Simulation summary

crystal  case  functional  remark  Te 3d core-level binding energy shift relative to substitutional Te on the Si site in charge state +2 [eV]
elemental silicon  O–Te defect pair (O_i–Te_Si), charge 0, atom: Te with 4 Si at 2.60 to 2.69 Å and 1 O at 3.05 Å, part of the defect  PBEsol ΔSCF on r2SCAN geometries  such values missed their lab check, which had only other elements; one k-point can split like atoms by about 0.3 eV; less sure, as charge may have moved towards the hole  -1.19